Simulation summary

Q: What does HSE06@PBE give for the (001) surface of BaAg₂SnSe₄ in I222 (12.9 Å film)?
A: The computed band gap is 1.41 eV.
Measurements on bulk BaAg2SnSe4 (orthorhombic, I222) find a band gap of 1.42 eV.

Task: estimate the DFT (PBEsol) result for SnGe in F-43m.
Answer: formation energy 0.03 eV per atom

Task: estimate the revPBE result for a neutral In interstitial in B1 indium(III) nitride (32-atom cell) (remark: doubtful).
Answer: density of states within about 0.4 eV of the Fermi level 0.167 states/eV per atom

Task: estimate the DFT (PBEsol) result for HgZn₂SeTe₂ in Imm2 (remark: without LO-TO splitting).
Answer: highest zone-center phonon frequency 195 cm⁻¹